Simulation summary

We ran HSE06 on Ce<sub>4</sub>S<sub>5</sub>O<sub>3</sub> (space group #215) and found that its mean atomic volume is 19.3 Å³ per atom.